DFT results

the SrTiN2(001) surface (P4/nmm, no. 129) was studied in DFT (r2SCAN) (remark: on (001), nearest to N and Sr), where its activation barrier E_a for dissociative adsorption of H2(g) calculated with the r2SCAN functional equals 0.07 eV and its E_TS(H2 dissociation, r²SCAN) equals 0.07 eV.

Within DFT (r2SCAN), the La7Nb16N32(001) surface (Pm, no. 6) (remark: on the LaN3 side of (001), next to N and Nb) is found to have an activation barrier E_a for dissociative adsorption of H2(g) calculated with the r2SCAN functional of 0.19 eV, an E_TS(H2 dissociation, r²SCAN) of 0.19 eV and an energy of dissociatively adsorbed H2 with adjacent fragments, using the r²SCAN functional of -0.41 eV.

the Pd6Ge2Bi(11-22) surface (P-62m, no. 189) was studied in DFT (r2SCAN) (remark: on the PdGe side of (11−22), with the saddle 0.22 eV below the gas), where its activation barrier E_a for dissociative adsorption of H2(g) calculated with the r2SCAN functional equals 0 eV.

Within DFT (r2SCAN), the Ni2InSb(11-22) surface (P-6m2, no. 187) (remark: on (11−22), next to Ni) is found to have an activation barrier E_a for dissociative adsorption of H2(g) calculated with the r2SCAN functional of 0.04 eV, a r2SCAN H2* dissociation barrier of 0.17 eV, an E_TS(H2 dissociation, r²SCAN) of -0.19 eV and an energy of dissociatively adsorbed H2 with adjacent fragments, using the r²SCAN functional of -0.19 eV.

The (10-11) surface of NdMo6S8 (R-3) was studied in DFT (r2SCAN) (remark: on (10−11), next to Mo and S), where its activation barrier E_a for dissociative adsorption of H2(g) calculated with the r2SCAN functional equals 0.44 eV, its r2SCAN H2* dissociation barrier equals 0.76 eV and its E_TS(H2 dissociation, r²SCAN) equals 0.44 eV.

Within DFT (r2SCAN), the La3GaO6(110) surface (Cmc21, no. 36) (remark: on (110), next to La and O) is found to have an activation barrier E_a for dissociative adsorption of H2(g) calculated with the r2SCAN functional of 0.24 eV, a r2SCAN H2* dissociation barrier of 0.36 eV, an E_TS(H2 dissociation, r²SCAN) of 0.24 eV and an energy of dissociatively adsorbed H2 with adjacent fragments, using the r²SCAN functional of -0.15 eV.

Within DFT (r2SCAN), the (010) surface of Sr2TaN3 (C2/c) (remark: on (010), with the saddle 0.06 eV below the gas) is found to have an activation barrier E_a for dissociative adsorption of H2(g) calculated with the r2SCAN functional of 0 eV.

Within DFT (r2SCAN), the PaSnGe(021) surface (Cmcm, no. 63) (remark: on (021), next to Pa and Sn) is found to have an activation barrier E_a for dissociative adsorption of H2(g) calculated with the r2SCAN functional of 0 eV, a r2SCAN H2* dissociation barrier of 0.23 eV, an E_TS(H2 dissociation, r²SCAN) of 0.00 eV and an energy of dissociatively adsorbed H2 with adjacent fragments, using the r²SCAN functional of -0.38 eV.